Computed values

Au5Cu [P4/mmm]; HSE06 hybrid DFT (remark: without LO-TO splitting); maximum zone-center phonon frequency (no LO-TO splitting): 183 cm^-1